{"formula": "tetragonal Ti4O4TeS3", "sg": "#107", "case": "lattice fixed to that of Zr4O4TeS3", "xc": "rev-vdW-DF2", "remark": "doubtful: the gap is so narrow that the bands may be crossed or inverted", "calculated band gap [eV]": 0.14}
{"formula": "rhombohedral PbB2ZrO6", "sg": "#148", "xc": "HSE06", "calculated band gap [eV]": 5.45}
{"formula": "orthorhombic Sr4PdAu3", "sg": "#25", "case": "under uniaxial strain of -0.75% in the [001] direction", "xc": "r2SCAN", "calculated band gap [eV]": 0.00}
{"formula": "HfTiNbSn", "sg": "P4mm", "xc": "HISS", "calculated band gap [eV]": 0.00}
{"formula": "triclinic C8H10N2O6", "sg": "#1", "case": "pressurized to 4.5 GPa", "xc": "MS-B86bl", "calculated band gap [eV]": 2.33}
{"formula": "orthorhombic Co6GaAl5", "sg": "#65", "case": "+1% equibiaxial strain in (001)", "xc": "optB88-vdW", "calculated band gap [eV]": 0.00}
{"formula": "monoclinic Ga2SSeTe", "sg": "#8", "xc": "LAK", "calculated band gap [eV]": 1.28}
{"formula": "A15 Cr3Rh", "sg": "Pm-3n", "case": "+0.5% biaxial strain in the (001) plane", "xc": "r2SCAN+SOC", "calculated band gap [eV]": 0.00, "lab value": "unstrained Cr3Rh (A15, Pm-3n): band gap = 0 eV (a metal, no gap)"}